First-principles data

cubic CoNiSi (No. 216), keeping the PtNiSi lattice
functional: vdW-DF-cx
magnetization M: 0.6 μ_B/atom

Cd2MnSiO6 (Fm-3m)
functional: DFT (PBEsol)
remark: not the ground state
magnetization M: 0.3 μ_B/atom

orthorhombic B2FePt (No. 38)
functional: PW91
magnetization M: 0.3 μ_B/atom

rhombohedral AlFeLa2O6 (No. 148)
functional: hybrid DFT (HSE06)
remark: not the ground state
magnetization M: 0.5 μ_B/atom